Simulation summary

Zn3Al2S5Se in R3 by r2SCAN meta-GGA => hole mass (harmonic mean over directions) 1.239 m_e
Pt4Cu in I4/m by MS-PBEl => density of states within about 0.2 eV of the Fermi level 1.189 states/eV per atom
β-barium hexafluorozirconate, -1.5% biaxial strain in the (001) plane by r2SCAN meta-GGA (remark: without LO-TO splitting) => top optical phonon 561 cm⁻¹
C5P4 in R3c by rVV10 => volume 21.1 Å³ per atom
CsK2Cu3As2 (cesium potassium copper arsenide) in No. 166 by r2SCAN meta-GGA => mean electron mass 0.35 electron masses
Na2MgCl4 (sodium magnesium chloride) in No. 65 by PBEsol+D3(BJ) (remark: doubtful: it includes the strain energy of another functional's geometry) => energy of formation -1.96 eV per atom
LiSrCuF6 (lithium strontium copper fluoride) in No. 149 by SevenNet-0 (machine-learned potential) => elastic constant C44 31.33 GPa, Poisson's ratio (Hill average) 0.334, longitudinal speed of sound in a polycrystal 4.691 km/s, transverse speed of sound in a polycrystal 2.342 km/s, elastic Debye temperature 327.1 K
YZr3Al8 in P3m1 by N12 => volume 18.0 Å³ per atom
AlAs3NSb3 in No. 8, -3% biaxial strain in the (001) plane by r2SCAN meta-GGA (remark: doubtful: it relaxed to a cell whose proportions differ from the given one's by over 8%; without LO-TO splitting) => top optical phonon 683 cm⁻¹
AlAsHNa in No. 186 by HSE06 hybrid DFT => lowest optical phonon at the zone centre (negative if imaginary) 56.97 cm⁻¹
MgSiO3 in C2/m by RS-DDH => calculated smallest direct gap 8.486 eV [measured: MgSiO3 (enstatite, Pbca): band gap = 8.8 eV (300 K, normal-incidence specular reflectance)]
Au2Ag8InSb (gold silver indium antimonide) in No. 12, at 10 GPa by PET-MAD-S 1.6 (machine-learned potential) (remark: without LO-TO splitting) => top optical phonon 189 cm⁻¹
wurtzite aluminum antimonide, -0.75% biaxial strain in the (0001) plane by DFT (PBEsol) => calculated smallest direct gap 1.062 eV [measured: unstrained AlSb (F-43m): smallest direct gap = 2.22 eV (300 K, optical)]
Hf2ZrTi3N6 (hafnium zirconium titanium nitride) in No. 12 by PET-OMat-S (machine-learned potential) => transverse speed of sound in a polycrystal 4.072 km/s, elastic Debye temperature 609.9 K
Sr3CaAu intermetallic in No. 221 by rSCAN => energy of formation -0.33 eV per atom
NbW2Mo9 intermetallic in No. 71, -0.75% biaxial strain in the (010) plane by r2SCAN meta-GGA => lowest optical phonon at the zone centre (negative if imaginary) 139.3 cm⁻¹
molybdenum diboride in No. 59 by DFT (PBEsol) (remark: without LO-TO splitting) => top optical phonon 768 cm⁻¹
LuAl2GaN4 (lutetium aluminum gallium nitride) in No. 25 by PET-MAD-S 1.6 (machine-learned potential) => volume 12.0 Å³ per atom
Pt2AgZn intermetallic in No. 123 by PET-OMat-S (machine-learned potential) (remark: without LO-TO splitting) => top optical phonon 206 cm⁻¹
BaIrAsO6 in P312 by r²SCAN+rVV10 (remark: doubtful) => mean electron mass 3.71 electron masses
Lu3AlN (lutetium aluminum nitride) in No. 221 by PET-OMAD-S (machine-learned potential) => volume 19.4 Å³ per atom
Cd2SnSiP4 in I-4, +2.4% biaxial strain in the (110) plane, other dimensions held by r2SCAN meta-GGA => mean distance to the nearest neighbour 2.401 Å, shortest distance from Sn to its first shell of neighbours 2.551 Å, longest distance from Sn to its first shell of neighbours 2.564 Å
sodium yttrium oxide in No. 194, +1% uniaxial strain along [11-20] by r2SCAN meta-GGA => calculated band gap 4.58 eV
VTaP2 (vanadium tantalum phosphide) in No. 164, on the lattice of VWP2 by DFT (PBEsol) => calculated band gap 0.00 eV